First-principles data

The Zr_Hf-V_O complex in monoclinic HfO2 (space group P2_1/c) (O sublattice position coordinated by 3 Hf atoms, mean separation 2.08 Å, total spin magnetization 0 μB (charge state +2), 1 μB (charge state +1)) was studied in r2SCAN + one-dimensional multiphonon theory with HSE06 coupling (remark: other routes probably dominate; such values missed their lab check badly, and real capture can be far faster), where its direct nonradiative multiphonon electron capture cross section at T = 300 K, initial charge state +2 equals 2.9e-16 cm².